Simulation summary

[HSE06] hafnon (HfSiO4), W on the Si site, 1 in every 8 substituted (remark: doubtful: two programs disagree under PBEsol): largest local spin magnetic moment μ_spin = 0.862 μB
[r2SCAN+rVV10] Sn6GeSi5 in P3m1, No. 156, neutral Sn monovacancy (site 3 of 6), supercell size: 36 atoms: largest local spin magnetic moment μ_spin = 0.008 μB
[r²SCAN] MnAl3 intermetallic in I4/mmm, No. 139: largest local spin magnetic moment μ_spin = 2.269 μB
[LDA] YMn3Al4O12 (yttrium manganese aluminum oxide) in Im-3, No. 204 (remark: not the ground state): largest local spin magnetic moment μ_spin = 3.913 μB
[rVV10] Ba2NiF6 (barium nickel fluoride), (0001) slab, ≈9-Å-thick layer, indices in the ordered crystal's lattice basis: largest local spin magnetic moment μ_spin = 1.660 μB
[HLE16] Sr4RuGaO8 (strontium ruthenium gallium oxide) in Cmmm, No. 65 (remark: not the ground state): largest local spin magnetic moment μ_spin = 2.061 μB
[HSE06] TiAg2Al intermetallic, (110) slab, thickness ≈ 8 Å: largest local spin magnetic moment μ_spin = 1.564 μB
[MVS] NdOBr (100) surface in P4/nmm, No. 129, 4.0 Å slab: largest local spin magnetic moment μ_spin = 2.911 μB
[r²SCAN] CrAsTe (100) surface in Pca2_1, No. 29, 9.4 Å slab: largest local spin magnetic moment μ_spin = 3.202 μB
[HSE06] Na2TaVSe4 in P-6m2, (11-20) surface, 8.6 Å film: largest local spin magnetic moment μ_spin = 2.091 μB
[HISS] inverse Heusler CoFe2Si (110) surface, 7.8 Å slab: largest local spin magnetic moment μ_spin = 3.215 μB
[HSE06] FeAs4 (iron arsenide) in C2/m, No. 12, (010) surface, 11.2 Å slab: largest local spin magnetic moment μ_spin = 3.066 μB